Crystal & Space group & Case & Theory & Remark & Result & experiment \\
\hline
3C-silicon carbide & F4̄3m, cubic & -1.5% [001] uniaxial strain, lateral dimensions fixed & PBE+D3(BJ) & - & directional harmonic mean hole mass ⟨1/m_h*⟩⁻¹ 0.497 m0; E_strain 3.287 meV atom⁻¹; σ (uniaxial, tension positive) -5.931 GPa & unstrained SiC (3C, F-43m): hole mass = 0.45 m_e \\
Ti₂TaNb₃N₆ & Cm, monoclinic & under biaxial strain of -1.2% in the (100) plane & DFT (PBE) & - & E_strain 7.258 meV atom⁻¹; half-trace of the in-plane stress tensor (compression negative) -9.399 GPa & - \\
HfCoNiSi₂ & P4/nmm, tetragonal & - & MACE-MPA-0 (machine-learned potential) & - & E_form -0.77 eV/atom & - \\
Sc₂In₂AlN₅ & C2/m, monoclinic & +1.5% [010] uniaxial strain, lateral dimensions fixed & DFT (r2SCAN) & - & directional harmonic mean hole mass ⟨1/m_h*⟩⁻¹ 0.726 m0; E_strain 2.882 meV atom⁻¹; σ (uniaxial, tension positive) 5.752 GPa & - \\
CoNiGeSi & Pmn2₁, orthorhombic & - & DFT (PBE) & - & average volume per atom 12.7 Å³/atom & - \\
NbSTe & R3m, rhombohedral & - & rev-vdW-DF2 & - & N(E) within ~0.2 eV of E_F 1.115 states/eV per atom; average Fermi velocity 1.864 10⁵ m/s & - \\
Li₂BiSbO₆ & P4/m, tetragonal & under 6 GPa & optB88-vdW & - & average volume per atom 12.3 Å³/atom & - \\
Cs₅RbBr₆ & P3̄m1, trigonal & - & SevenNet-0 (machine-learned potential) & without LO-TO splitting & highest Γ-point phonon frequency 93 cm⁻¹ & - \\
Ag₃Bi & Pm3̄m, cubic & - & DFT (r2SCAN) & - & average volume per atom 20.4 Å³/atom & - \\
Ru₄Pt₂NiAl₇ & P4mm, tetragonal & - & DFT (r2SCAN) & - & unit cell dimension a 3.020 Å; unit cell dimension c 20.46 Å; volumetric mass density 9.273 g/cc; mean nearest-neighbour (NN) spacing 2.552 Å; d_min(Al–first shell) 2.485 Å; first-shell Al bond distance (max.) 3.180 Å & - \\
Pb2SeTe & P4mm & +0.5% uniaxial strain along [001] & DFT (r2SCAN) & without LO-TO splitting & highest Γ-point phonon frequency 108 cm⁻¹ & - \\
hexagonal vanadium diboride & - & - & DFT (PBEsol) & - & N(E) within ~0.2 eV of E_F 0.398 states/eV per atom; average Fermi velocity 4.985 10⁵ m/s; VRH shear modulus G 256.9 GPa; Hill Young's modulus E_H 599.4 GPa; elastic tensor component C11 713.4 GPa; elastic tensor component C12 125.6 GPa & Young's modulus = 510 GPa \\
ScNbO4 & P-4m2 & at 6 GPa & DFT (PBE) & - & average volume per atom 10.5 Å³/atom & - \\
BaCaCu₂O₄ & Amm2, orthorhombic & under 4 GPa & DFT (PBE) & - & N(E) within ~0.2 eV of E_F 0.190 states/eV per atom & - \\
Ge₃Si & P3m1, trigonal & - & GFN1-xTB (tight binding) & - & wavenumber of the lowest-lying optical phonon at the Brillouin zone centre (negative if imaginary) 44.75 cm⁻¹ & - \\
β-germanium nitride & P6₃/m, hexagonal & under biaxial strain of +1.5% in the (0001) plane, other dimensions fixed & DFT (PBEsol) & doubtful & directional harmonic mean hole mass ⟨1/m_h*⟩⁻¹ 3.991 m0; E_strain 7.062 meV atom⁻¹ & - \\